Simulation summary

crystal & space group & theory & remark & atomic volume [Å^3/atom] \\
\hline
AuNi$_{2}$Si & I4/mcm & optB86b-vdW & - & 12.9 \\
SrPtSi$_{2}$ & R$\bar{3}$m & r2SCAN & - & 20.7 \\
Ba$_{2}$ZrFeO$_{6}$ & Fm$\bar{3}$m & SCAN & doubtful & 13.0 \\
Cs$_{3}$TlF$_{4}$ & R3m & r2SCAN & - & 26.4 \\